Calculated properties

formula; system; theory; remark; result
amorphous indium-zinc oxide (1:3 In:Zn); O atom (bonded to 3 In and 1 Zn at 1.99 to 2.36 Å), defect-free, quenched sample 4; r2SCAN; "such values missed their lab check; a learned potential made the glass; the sign means little, as η is near 1"; "quadrupole coupling C_Q of ¹⁷O -2.06 MHz; field-gradient asymmetry η 0.93"
a-In–Ga–Zn–O with cation ratio In:Ga:Zn = 4:2:3; "O atom (bonded to 2 In, 1 Ga and 1 Zn; to 2 In and 1 Zn without the defect; 2.78 Å from the defect) at an O vacancy (charge 0; the missing O was bonded to 2 In and 1 Ga; nearest metals Ga at 1.4 Å, In at 1.8 Å, In at 2.3 Å, Zn at 2.7 Å and Zn at 3.4 Å)"; HSE06 on r2SCAN geometries; "such values missed their lab check; a learned potential made the glass"; quadrupole coupling C_Q of ¹⁷O -2.86 MHz
amorphous indium-zinc oxide (1:1 In:Zn); "O atom (bonded to 2 In and 1 Zn; 3.79 Å from the defect) at an O vacancy (charge 0; the missing O was bonded to 3 In and 1 Zn; nearest metals Zn at 1.9 Å, In at 2.1 Å, In at 2.2 Å, In at 2.7 Å and Zn at 3.3 Å)"; HSE06 on r2SCAN geometries; "such values missed their lab check; a learned potential made the glass; the structure isn't a minimum in HSE06; it may ionize in a larger cell; the sign means little, as η is near 1"; quadrupole coupling C_Q of ¹⁷O 3.90 MHz
amorphous InGaZnO₄ (a-InGaZnO₄); "O atom (bonded to 2 In and 2 Zn; 3.88 Å from the defect) at an O vacancy holding two H (charge +2; as one H on metal and a hydroxyl; the missing O was bonded to 1 Ga and 3 Zn; nearest metals Zn at 1.8 Å, Zn at 1.9 Å, Zn at 2.7 Å, Ga at 3.1 Å and In at 3.4 Å)"; HSE06 on r2SCAN geometries; "such values missed their lab check; a learned potential made the glass"; quadrupole coupling C_Q of ¹⁷O -1.81 MHz
amorphous In-Ga oxide (In:Ga = 3:1); O atom (bonded to 1 In and 2 Ga at 1.84 to 2.29 Å), defect-free, quenched sample 4; r2SCAN with semicore states; "such values missed their lab check; a learned potential made the glass"; quadrupole coupling C_Q of ¹⁷O 5.75 MHz
amorphous In-Ga-Zn oxide (In:Ga:Zn = 1:1:4); "O atom (bonded to 2 In and 1 Ga; 3.28 Å from the defect) at an O vacancy (charge +2; the missing O was bonded to 2 In and 2 Zn; nearest metals Zn at 2.4 Å, In at 2.4 Å, In at 2.4 Å, Zn at 2.9 Å and Zn at 3.4 Å)"; r2SCAN; "such values missed their lab check; a learned potential made the glass"; "quadrupole coupling C_Q of ¹⁷O 4.61 MHz; field-gradient asymmetry η 0.49"
amorphous Ga-Zn oxide (Ga:Zn = 5:1); "O atom (bonded to 3 Ga; 3.84 Å from the defect) at an O vacancy (charge 0; the missing O was bonded to 2 Ga and 2 Zn; nearest metals Ga at 1.5 Å, Ga at 1.7 Å, Zn at 2.5 Å, Zn at 2.6 Å and Ga at 3.3 Å)"; r2SCAN; "such values missed their lab check; a learned potential made the glass"; "quadrupole coupling C_Q of ¹⁷O -5.65 MHz; field-gradient asymmetry η 0.82"
a-In–Ga–Zn–O with cation ratio In:Ga:Zn = 3:1:1; "O atom (bonded to 3 In; to 4 In without the defect; 1.74 Å from the defect) at an O vacancy (charge +2; the missing O was bonded to 3 In; nearest metals In at 2.2 Å, In at 2.2 Å, In at 2.7 Å, In at 3.4 Å and In at 3.6 Å)"; r2SCAN; "such values missed their lab check; a learned potential made the glass; includes a lasting rearrangement of the glass"; "quadrupole coupling C_Q of ¹⁷O 6.17 MHz; field-gradient asymmetry η 0.66"
a-In–Ga–Zn–O with cation ratio In:Ga:Zn = 10:1:1; "O atom (bonded to 2 In and 1 Ga; 3.09 Å from the defect) at interstitial H (charge +1; as a hydroxyl; nearest metals In at 2.5 Å, In at 2.6 Å, In at 2.7 Å, In at 2.9 Å and In at 3.1 Å)"; r2SCAN; "such values missed their lab check; a learned potential made the glass; includes a lasting rearrangement of the glass"; "quadrupole coupling C_Q of ¹⁷O 3.02 MHz; field-gradient asymmetry η 0.16"
a-In–Ga–Zn–O with cation ratio In:Ga:Zn = 2:2:1; O atom (bonded to 1 In, 1 Ga and 1 Zn at 1.83 to 2.18 Å), defect-free, quenched sample 1; LAK on r2SCAN geometries; "such values missed their lab check; a learned potential made the glass"; quadrupole coupling C_Q of ¹⁷O -4.34 MHz
amorphous indium-gallium oxide (1:1 In:Ga); "O atom (bonded to 3 In; to 3 In and 1 Ga without the defect; 3.84 Å from the defect) at an O vacancy (charge +2; the missing O was bonded to 3 In; nearest metals In at 1.9 Å, In at 2.3 Å, In at 2.4 Å, In at 3.1 Å and Ga at 3.2 Å)"; r2SCAN; "such values missed their lab check; a learned potential made the glass"; "quadrupole coupling C_Q of ¹⁷O 4.39 MHz; field-gradient asymmetry η 0.24"
a-In–Ga–Zn–O with cation ratio In:Ga:Zn = 4:1:1; O atom (bonded to 2 In and 2 Ga at 1.88 to 2.63 Å), defect-free, quenched sample 2; LAK on r2SCAN geometries; "such values missed their lab check; a learned potential made the glass"; quadrupole coupling C_Q of ¹⁷O 3.89 MHz
amorphous Ga₂O₃ (a-Ga₂O₃); O atom (bonded to 3 Ga at 1.83 to 1.91 Å), defect-free, quenched sample 1; HSE06 on r2SCAN geometries; "such values missed their lab check; a learned potential made the glass"; quadrupole coupling C_Q of ¹⁷O 6.23 MHz
a-In–Ga–Zn–O with cation ratio In:Ga:Zn = 3:1:2; "O atom (bonded to 2 In and 1 Ga; to 3 In and 1 Ga without the defect; 3.12 Å from the defect) at an O vacancy (charge 0; the missing O was bonded to 2 In, 1 Ga and 1 Zn; nearest metals In at 1.5 Å, In at 1.7 Å, Ga at 2.3 Å, Zn at 2.9 Å and Ga at 3.4 Å)"; HSE06 on r2SCAN geometries; "such values missed their lab check; a learned potential made the glass; includes a lasting rearrangement of the glass"; quadrupole coupling C_Q of ¹⁷O -4.01 MHz
amorphous indium-zinc oxide (1:2 In:Zn); "O atom (bonded to 1 In and 3 Zn; 3.72 Å from the defect) at an O vacancy (charge +2; the missing O was bonded to 3 In and 1 Zn; nearest metals In at 2.3 Å, Zn at 2.5 Å, In at 2.7 Å, In at 3.2 Å and In at 3.3 Å)"; HSE06 on r2SCAN geometries; "such values missed their lab check; a learned potential made the glass; the sign means little, as η is near 1"; quadrupole coupling C_Q of ¹⁷O -2.25 MHz
a-In–Ga–Zn–O with cation ratio In:Ga:Zn = 2:1:1; O atom (bonded to 2 In, 1 Ga and 1 Zn at 1.92 to 2.56 Å), defect-free, quenched sample 1; LAK on r2SCAN geometries; "such values missed their lab check; a learned potential made the glass"; quadrupole coupling C_Q of ¹⁷O 3.44 MHz